Calculated properties

| formula | symmetry | system | theory | remark | electron effective mass m* [m_0] |
|---|---|---|---|---|---|
| In2AlN3 | P-3m1 | -2.4% uniaxial strain along [11-20] | PBEsol | - | 0.14 |
| B3 N2 P1 | Cm | - | GFN1-xTB (tight binding) | doubtful | 2.23 |